Calculated properties

According to DFT (PBEsol), rhombohedral Cd2BiCl (R3m, #160) has a lowest optical phonon frequency at Γ (imaginary shown as negative) of 15.32 cm-1.